DFT results

According to r2SCAN, MgHgSe2 (No. 122) has a mass density of 5.71 g/cm^3, a ΔE vs. competing phases of 17 meV per atom and an atomisation energy per atom of 2.66 eV atom⁻¹.

According to the Bethe-Salpeter equation (on r²SCAN's bands), orthorhombic perovskite TmRhO3 has a Bethe-Salpeter binding energy Eb of the first singlet exciton of 0.477 eV, an exciton singlet–triplet splitting of 336.0 meV and an energy of the first non-dark singlet exciton relative to the lowest singlet of 437 meV.